Calculated properties

* Ta(cyclo[CCHCHCHCH])(CO)4 adsorbed on N-terminated ε-TaN(10-11): rev-vdW-DF2 (remark: an adsorbate's ring lies on the surface, and has nearly left its metal; some starts fell apart, so it may be short-lived) longest C-O bond length within the adsorbate 1.36 Å
* MoCp(CO)2(NO) adsorbed on Mo(321) precovered with 10.8 O per nm², lateral cell area: 1.67 nm²: rev-vdW-DF2 longest C-O bond length within the adsorbate 1.41 Å, Mo-N bond length within the adsorbate 2.04 Å, N-O bond length within the adsorbate 1.38 Å